DFT results

a single Mo adatom at a B step (with a triangular microfacet) of Mg(0001)
functional: transition-state theory on r2SCAN+rVV10
remark: this method missed its lab check on barriers; the adatom is metastable, as it's lower once it enters or rearranges the surface; functionals disagree on its spin; the prefactor is assumed, and may be tenfold off; only a scale, as the barrier is under 3 kT
k_ex,down per path (T = 25 °C): 4.2e+11 s⁻¹
k_ex,down per path (T = 100 °C): 5e+11 s⁻¹
k_ex,down per path (T = 250 °C): 6.1e+11 s⁻¹
k_ex,down per path (T = 400 °C): 6.8e+11 s⁻¹